Computed values

We ran DFT-r2SCAN on fcc Ir Σ3(111)[1-10] symmetrical tilt grain boundary with S solute (solute swapped for an Ir atom 1.8 Å from the plane of the boundary, one per 0.77 nm² of boundary area) (remark: this method missed its lab check) and found that its E_seg vs. substitutional solute in bulk Ir (E_seg < 0: segregation favored) is -0.14 eV.